Simulation summary

With DD-r2SCAN, we obtain for a Hf monovacancy in monoclinic HfO2 (space group P2_1/c, no. 14) (spin state with total moment 1 μB for defect charge -1 and 0 μB for defect charge -2, metastable form of the defect at charge -1) (remark: one charge is never the lowest (negative U); the host also self-traps holes; such barriers missed their lab check, and real ones can be far lower) a Marcus capture barrier (hole capture at charge -2) of 0.10 eV.